Computed values

Task: estimate the r2SCAN+D3(BJ) result for the (110) surface of Mg4La2PtAg (space group Amm2) (3.9 Å film).
Answer: density of states within about 0.2 eV of the Fermi level 0.835 states/eV per atom

Q: What does LDA+U give for a (100) film of LaRhPdP2 (about 8 Å thick (on the ordered crystal's own axes), with Y for the outermost La)?
A: The density of states within about 0.2 eV of the Fermi level is 0.621 states/eV per atom.

Task: estimate the r2SCAN+SOC result for ditantalum silicide (space group I4/mcm, No. 140).
Answer: density of states within about 0.2 eV of the Fermi level 0.403 states/eV per atom

Q: What does DFT-PBEsol give for the (10-10) surface of LuPdAl (space group P-62m) (18.6 Å film)?
A: The density of states within about 0.2 eV of the Fermi level is 0.693 states/eV per atom.